DFT results

When the reaction Ir(acac)3* → Ir(CH3C(O)CC(CH3)O)(acac)2* + H* on Ir(111) precovered with 3.7 NH per nm² (1.61 nm² cell, acac: acetylacetonate) is calculated with harmonic transition-state theory on rev-vdW-DF2 (remark: this method missed its lab check on clean surfaces' barriers; the layer rearranges into a higher form than its reference, and a lower one may exist; the search may have missed a lower arrangement of the layer; any barrier to entering the layer is left out; may be too fast, as any rise to the separated fragments isn't counted), the common logarithm of the reaction probability per surface collision from the gas phase at 300 °C, layer blocking not included is -3.0.
We ran harmonic transition-state theory on rev-vdW-DF2 on the reaction Ru(EtCp)2* → Ru(EtCp)* + (EtCp)* on Ru(10-15) precovered with 1.2 (EtCp) per nm² (slab area 1.69 × 10⁻¹⁴ cm² per cell) (remark: this method missed its lab check on clean surfaces' barriers; may be too fast, as any rise to the separated fragments isn't counted) and found that its common logarithm of the reaction probability per surface collision from the gas phase at 300 °C, layer blocking not included is 0.0.
We ran harmonic transition-state theory on optB88-vdW//rev-vdW-DF2 on the dissociation of adsorbed MoO₂Cl₂ into adsorbed MoO₂Cl and Cl on NH-precovered Mo(110) (7.1 NH per nm²) (slab area 1.12 × 10⁻¹⁴ cm² per cell) (remark: the same calculation in rev-vdW-DF2 missed its lab check on clean surfaces' barriers; the layer has a lower arrangement that the search missed; the layer rearranges into a higher form than its reference, and a lower one may exist; the search may have missed a lower arrangement of the layer; may be too fast, as any rise to the separated fragments isn't counted) and found that its common logarithm of the reaction probability per surface collision from the gas phase at 300 °C, layer blocking not included is 0.0.
When the dissociation step SiBr₃N(CH₃)₂(a) → N(CH₃)₂(a) + SiBr₃(a) on the Si-terminated (10-11) slab of hexagonal MoSi₂ is calculated with harmonic transition-state theory on RPBE//rev-vdW-DF2 (remark: a lower path, on which other bonds change too, may exist), the log10 of the reactive uptake coefficient per gas-surface collision at T = 300 °C is -23.1.
When the decomposition of Ni(CO)₄* to Ni(CO)₃* + CO* on the (110) face of NiAl terminated by both aluminum and nickel and carrying 12.8 Al adatoms per square nanometer (slab area 0.94 × 10⁻¹⁴ cm² per cell) is calculated with harmonic transition-state theory on optB88-vdW//rev-vdW-DF2 (remark: the same calculation in rev-vdW-DF2 missed its lab check on clean surfaces' barriers; the saddle has no imaginary mode on a rigid slab; the surface itself rearranges; may be too fast, as any rise to the separated fragments isn't counted), the log10 of the reactive uptake coefficient per gas-surface collision at T = 300 °C is -2.9.
We ran harmonic transition-state theory on r2SCAN+rVV10//rev-vdW-DF2 on the reaction RhCl(PF3)2* → Rh(PF3)2* + Cl* on Rh(111) precovered with 3.8 NH per nm² (1.57 nm² cell) (remark: the same calculation in rev-vdW-DF2 missed its lab check on clean surfaces' barriers; the slab's lower magnetic state isn't used; may be too fast, as any rise to the separated fragments isn't counted) and found that its common logarithm of the reaction probability per surface collision from the gas phase at 300 °C, layer blocking not included is 0.0.
When the reaction SiH3N(CH3)2* → SiH2N(CH3)2* + H* on Co/Si-terminated CoSi(100) precovered with 1.3 iPr-amd per nm² (1.56 nm² cell, iPr-amd: N,N'-diisopropylacetamidinate) is calculated with harmonic transition-state theory on RPBE//rev-vdW-DF2 (remark: may be too fast, as any rise to the separated fragments isn't counted), the common logarithm of the reaction probability per surface collision from the gas phase at 300 °C, layer blocking not included is -12.2.
When the reaction Al(C2H5)3* → Al(C2H5)2* + C2H5* on Al-terminated RuAl(100) precovered with 1.9 tmm per nm² (1.07 nm² cell, tmm: trimethylenemethane) is calculated with harmonic transition-state theory on RPBE//rev-vdW-DF2 (remark: the barrier may be too high, as the path starts above the reactants' lowest state; may be too fast, as any rise to the separated fragments isn't counted), the common logarithm of the reaction probability per surface collision from the gas phase at 300 °C, layer blocking not included is -19.5.